Q: What does PET-OMat-S (machine-learned potential) give for TaNb5S6 [P-31m, no. 162]?
A: The speed of sound (shear waves, polycrystal) is 3.688 km s⁻¹ and the θD from the mean sound velocity is 487.9 K.

Task: estimate the PET-OMat-S (machine-learned potential) result for Co4Mn3Fe [Im-3m, no. 229].
Answer: speed of sound (shear waves, polycrystal) 3.440 km s⁻¹ and θD from the mean sound velocity 500.6 K

Task: estimate the PBEsol result for CaLaPdCu [Amm2, no. 38].
Answer: speed of sound (shear waves, polycrystal) 1.847 km s⁻¹ and θD from the mean sound velocity 215.2 K

Task: estimate the PBEsol result for Lu2NiZn [Amm2, no. 38].
Answer: speed of sound (shear waves, polycrystal) 1.512 km s⁻¹ and θD from the mean sound velocity 189.1 K

Q: What does PBEsol give for Fe8Co2SnSi [I4/mmm]?
A: The speed of sound (shear waves, polycrystal) is 3.223 km s⁻¹ and the θD from the mean sound velocity is 476.0 K.

Task: estimate the MACE-MPA-0 (machine-learned potential) result for Ni3PdZn4As4 [P-43m, no. 215].
Answer: speed of sound (shear waves, polycrystal) 1.850 km s⁻¹ and θD from the mean sound velocity 246.7 K

Q: What does PBEsol give for CdHg2ZnSTe3 [Amm2, no. 38]?
A: The speed of sound (shear waves, polycrystal) is 1.477 km s⁻¹ and the θD from the mean sound velocity is 158.7 K.

Q: What does PET-OMat-S (machine-learned potential) give for Cd2Hg2S3Te [Pc]?
A: The speed of sound (shear waves, polycrystal) is 1.552 km s⁻¹ and the θD from the mean sound velocity is 169.4 K.